1. α-cristobalite SiO2(101) with 4.9 single silanols per nm², band of the O-H stretch of hydrogen-bonded OH bonded to Si (one mode per cell) at the reacting site after the step O-Ru(C5H5)* + HCOOH → O-Ru(O2CH)* + CpH (earlier: RuCp2 binds at O-H and loses Cp as CpH), 1.6 nm² cell: rev-vdW-DF2 (remark: the product may have lower forms) d_avg of the bonds involved in the stretching mode 0.989 angstrom
2. a-HfO2 with 6.7 surface OH sites per nm², band of the O-H stretch of hydrogen-bonded OH bonded to two Hf (one mode per cell) at the reacting site before the step O-H* + MoO2Cl2 → O-MoO2Cl* + HCl, 1.2 nm² cell: rev-vdW-DF2 (remark: one small patch, and a learned potential made the glass) d_avg of the bonds involved in the stretching mode 0.993 angstrom